{"formula": "Ir1 Si1 Sr1", "sg": "P4/nmm", "case": "neutral H in an interstitial position, 24-atom supercell, referenced to the pure elements", "xc": "BEEF-vdW", "E_f [eV]": -0.56}
{"formula": "Au1 La2 P4 Pd3", "sg": "P4̄m2", "case": "neutral P-on-Pd antisite defect (4-fold site), 40-atom supercell, referenced to the pure elements", "xc": "vdW-DF2", "remark": "doubtful: it includes the strain energy of another functional's geometry", "E_f [eV]": 2.54}
{"formula": "Bi1 Fe1 O4", "sg": "Cmmm", "case": "neutral Bi-on-Fe antisite defect, 24-atom supercell, referenced to the pure elements", "xc": "DFT-HSE06", "remark": "doubtful: it includes the strain energy of another functional's geometry", "E_f [eV]": 2.67}
{"formula": "Au5 Cu2 Mn1", "sg": "Pbam", "case": "neutral Cu monovacancy, 32-atom supercell, referenced to the pure elements", "xc": "DFT-PBEsol", "E_f [eV]": 0.61}
{"formula": "LiBa3Ta2O9", "sg": "P-3m1", "case": "neutral O vacancy (next to 1 Li and 1 Ta), 30-atom cell, from the pure elements", "xc": "DFT-HSE06", "remark": "doubtful: it includes the strain energy of another functional's geometry", "E_f [eV]": -2.10}
{"formula": "Cr1 Hf4 N5", "sg": "R3̄m", "case": "neutral N monovacancy (site 1 of 3), 40-atom supercell, referenced to the pure elements", "xc": "PET-OMat-S (machine-learned potential)", "E_f [eV]": 3.38}
{"formula": "Pt8PdAl2", "sg": "P-1", "case": "neutral Pt vacancy (site 4 of 4), 33-atom cell, from the pure elements", "xc": "SOGGA", "remark": "doubtful: it includes the strain energy of another functional's geometry", "E_f [eV]": 1.84}
{"formula": "Au6 Mg1 Ni1", "sg": "P4/mmm", "case": "neutral Au-on-Ni antisite defect, 32-atom supercell, referenced to the pure elements", "xc": "PET-OMat-S (machine-learned potential)", "E_f [eV]": -0.36}
{"formula": "Cr1 Pd14 Te1", "sg": "P4/mmm", "case": "neutral Te-on-Pd antisite defect (site 3 of 5), 32-atom supercell, referenced to the pure elements", "xc": "DFT-HSE06", "remark": "doubtful: it includes the strain energy of another functional's geometry", "E_f [eV]": -1.99}
{"formula": "Ti2TaRu6Al3", "sg": "P-3m1", "case": "neutral Ti-on-Al antisite (site 1 of 2), 36-atom cell, from the pure elements", "xc": "PET-OMat-S (machine-learned potential)", "E_f [eV]": -0.18}
{"formula": "Sn8Ge2S9Se", "sg": "P1", "case": "neutral Ge-on-S antisite (site 7 of 9), 40-atom cell, from the pure elements", "xc": "DFT-HSE06", "remark": "doubtful: it includes the strain energy of another functional's geometry", "E_f [eV]": 1.67}
{"formula": "SrSbAsO6", "sg": "P312", "case": "neutral O vacancy, 27-atom cell, from the pure elements", "xc": "SevenNet-0 (machine-learned potential)", "E_f [eV]": 3.27}
{"formula": "As1 Ga4 P3", "sg": "P222₁", "case": "neutral Ga monovacancy (next to 1 As and 3 P), 32-atom supercell, referenced to the pure elements", "xc": "DFT-PBEsol", "E_f [eV]": 3.82}
{"formula": "Ni1 O4 Rb4", "sg": "C2/m", "case": "neutral Rb monovacancy (6-fold site), 36-atom supercell, referenced to the pure elements", "xc": "DFT-PBEsol", "E_f [eV]": 2.18}
{"formula": "Mg2 Sr1 Zn9", "sg": "C2/m", "case": "neutral Zn-on-Mg antisite defect, 36-atom supercell, referenced to the pure elements", "xc": "DFT-HSE06", "remark": "doubtful: it includes the strain energy of another functional's geometry", "E_f [eV]": 0.54}
{"formula": "Ca2RhZn3", "sg": "R-3m", "case": "neutral Ca vacancy, 24-atom cell, from the pure elements", "xc": "DFT-r2SCAN", "E_f [eV]": 1.10}
{"formula": "Ba1 F5 La1", "sg": "C2/c", "case": "neutral Cu in an interstitial position, 28-atom supercell, referenced to the pure elements", "xc": "optB88-vdW", "remark": "doubtful: it includes the strain energy of another functional's geometry", "E_f [eV]": 4.30}
{"formula": "CsCdN3O6", "sg": "R3", "case": "neutral H interstitial, 33-atom cell, from the pure elements", "xc": "DFT-PBEsol", "E_f [eV]": 0.72}
{"formula": "O6 Th1 Ti1 Zr1", "sg": "Cm", "case": "neutral Ti-on-Th antisite defect, 36-atom supercell, referenced to the pure elements", "xc": "DFT-PBEsol", "E_f [eV]": 4.00}
{"formula": "Mo3 N4 Zr3", "sg": "R32", "case": "neutral native N interstitial, 40-atom supercell, referenced to the pure elements", "xc": "DFT-r2SCAN", "E_f [eV]": -0.97}
{"formula": "Pd12 Ti3 Zr1", "sg": "P4/mmm", "case": "neutral Pd monovacancy (site 4 of 5), 32-atom supercell, referenced to the pure elements", "xc": "DFT-HSE06", "remark": "doubtful: it includes the strain energy of another functional's geometry", "E_f [eV]": 2.46}
{"formula": "Mo4As3P", "sg": "Pm", "case": "neutral As interstitial, 32-atom cell, from the pure elements", "xc": "DFT-PBEsol", "E_f [eV]": 3.76}
{"formula": "Hg2 Se2 Te5 Zn5", "sg": "P1", "case": "neutral Hg monovacancy (next to 1 Se and 3 Te), 28-atom supercell, referenced to the pure elements", "xc": "MACE-MPA-0 (machine-learned potential)", "E_f [eV]": 0.79}
{"formula": "GaAlNAs", "sg": "P2221", "case": "neutral Al vacancy, 32-atom cell, from the pure elements", "xc": "DFT-PBEsol", "E_f [eV]": 2.11}